Calculated properties

Calculations on Sc4Co2NiIr (space group R-3m) with r²SCAN yield a mean Bader basin volume (Sc) of 10.4 Å³, a mean Bader basin volume (Co) of 19.0 Å³, a mean Bader basin volume (Ni) of 21.1 Å³ and a mean Bader basin volume (Ir) of 27.0 Å³.

With r²SCAN, we obtain for In2SrBa2 (space group C2/m) a mean Bader basin volume (Ba) of 34.9 Å³, a mean Bader basin volume (Sr) of 25.5 Å³ and a mean Bader basin volume (In) of 52.5 Å³.

Calculations on Cu9Ni3Y (space group C2/m) with r²SCAN yield a mean Bader basin volume (Y) of 14.2 Å³, a mean Bader basin volume (Ni) of 12.1 Å³ and a mean Bader basin volume (Cu) of 12.5 Å³.

Calculations on CrV2As4 (space group C2/m) with r²SCAN yield a mean Bader basin volume (V) of 10.4 Å³, a mean Bader basin volume (Cr) of 10.5 Å³ and a mean Bader basin volume (As) of 22.6 Å³.

With r²SCAN, we obtain for Sr6NiGa (space group Amm2) a mean Bader basin volume (Sr) of 44.8 Å³, a mean Bader basin volume (Ni) of 34.6 Å³ and a mean Bader basin volume (Ga) of 40.4 Å³.

With r²SCAN, we obtain for Ga2Zn3Y2 (space group C2/m) a mean Bader basin volume (Y) of 16.7 Å³, a mean Bader basin volume (Zn) of 18.3 Å³ and a mean Bader basin volume (Ga) of 22.3 Å³.

With r2SCAN+U, we obtain for KTlNpCl6 (space group P-31c) a mean Bader basin volume (K) of 22.0 Å³, a mean Bader basin volume (Tl) of 34.1 Å³, a mean Bader basin volume (Np) of 18.4 Å³ and a mean Bader basin volume (Cl) of 36.2 Å³.

With r²SCAN, we obtain for Zr2Pd9Au (space group P4/mmm) a mean Bader basin volume (Zr) of 12.3 Å³, a mean Bader basin volume (Pd) of 16.4 Å³ and a mean Bader basin volume (Au) of 18.1 Å³.